Computed values

LAK run on In₆P₂As₃Sb in #25 (remark: doubtful: it includes the strain energy of another functional's geometry) finished: formation energy = -0.41 eV per atom
r2SCAN run on FeCoPd4 in P4/mmm finished: formation energy = -0.11 eV per atom
PET-MAD-S 1.6 (machine-learned potential) run on GaAlIn₆Se₆S₂ in #1 (remark: doubtful: it includes the strain energy of another functional's geometry) finished: formation energy = -0.70 eV per atom
MACE-MPA-0 (machine-learned potential) run on NbCaO₄ in #2 finished: formation energy = -2.75 eV per atom
rev-vdW-DF2 run on Mo₃TaSe₈ in #187 finished: formation energy = -0.70 eV per atom
r2SCAN run on NiCs₂Po₂ in #71 finished: formation energy = -0.64 eV per atom
r2SCAN+D3(BJ) run on TiSi₄C₅ in #8 finished: formation energy = -0.29 eV per atom
HSE06 run on NiFr₂H₂F₂ in #69 finished: formation energy = -1.33 eV per atom